A neutral Mo monovacancy (10-fold site) in tetragonal Mo3Si4 in I4/mmm, #139 (supercell size: 35 atoms) was studied in r2SCAN+SOC, where its average DOS within approximately ±0.4 eV of the Fermi level equals 0.290 states/eV per atom. C-site P (next to 3 Mo and 3 Nb) in hexagonal AlC3Mo2Nb2 in P63/mmc, #194 (with 4.17% phosphorus) was studied in DFT-PBEsol, where its average DOS within approximately ±0.4 eV of the Fermi level equals 0.484 states/eV per atom. Within rev-vdW-DF2, a 2D form of rhombohedral Ge6InTe8 in R-3, #148 (thickness 1 layer) is found to have an average DOS within approximately ±0.2 eV of the Fermi level of 0.810 states/eV per atom. A neutral native S interstitial in monoclinic ordered In1.5Ga0.5S2Te in Cm, #8 (supercell size: 30 atoms) was studied in HISS, where its average DOS within approximately ±0.4 eV of the Fermi level equals 0.002 states/eV per atom. a (0 1 0)-oriented monoclinic BiCuSnTe3 surface in P21/m, #11 (slab thickness = 4.2 Å) was studied in DFT-HSE06 (remark: doubtful: this k-mesh is coarse for a metal), where its electron affinity equals 3.68 eV. Within DFT-r2SCAN, a (1 1 0)-oriented orthorhombic Ag2GeS2Se surface in Cmc21, #36 (slab thickness = 6.0 Å) is found to have an electron affinity of 4.02 eV. Within DFT-HSE06, neutral antisite Y on the Bi sublattice in tetragonal BiF2O2Y in P-4m2, #115 (supercell size: 24 atoms) is found to have a calculated width of the largest electronic gap close to EF of 4.067 eV and a calculated energy gap between occupied and unoccupied states of 4.067 eV. Within r2SCAN+rVV10, a (0 0 1)-oriented monoclinic FFeO3Te surface in P21/c, #14 (slab thickness = 12.3 Å) (remark: not the ground state; doubtful: it includes the strain energy of another functional's geometry) is found to have a surface energy of 1.45 J m⁻². Within DFT-HSE06, the (101) surface of anatase TiO2 in I41/amd (10.5 Å film) is found to have a ⟨dNN⟩ of 1.854 Å, a height difference between the highest and lowest nuclei in the film of 9.270 Å and a shortest nearest-neighbor distance of 1.766 Å. Within SOGGA, the (100) surface of Sr2ZnPAs in P21/m (21.1 Å film) (remark: doubtful: it includes the strain energy of another functional's geometry) is found to have a surface energy of 0.43 J m⁻². a (1 0 0)-oriented tetragonal O4SiZn2 surface in I-42m, #121 (slab thickness = 7.1 Å) was studied in DFT-HSE06, where its calculated Eg^dir equals 4.534 eV. Measurements on bulk O4SiZn2 (willemite, R-3) find a band gap of 5.4 eV. a (0 0 1)-oriented monoclinic AgCuO2 surface in P21/c, #14 (slab thickness = 4.8 Å) was studied in DFT-PBEsol, where its work function equals 5.74 eV. Within DFT-HSE06, monoclinic La3Ru2Zn9 in C2/m, #12 is found to have an average DOS within approximately ±0.4 eV of the Fermi level of 0.515 states/eV per atom. Within PET-MAD-S 1.6 (machine-learned potential), Si-site Ge in tetragonal Au2Si2Y in I4/mmm, #139 (1-in-10 replacement) is found to have a substitution energy E_sub of 0.28 eV. Nb-site Bi (site 3 of 3) in a sheet of Nb3ReSe8 (1-in-9 replacement) was studied in DFT-PBEsol, where its work function equals 5.36 eV. trigonal Ag2PdY3 in P-3m1, #164 was studied in DFT-r2SCAN, where its average DOS within approximately ±0.4 eV of the Fermi level equals 0.645 states/eV per atom.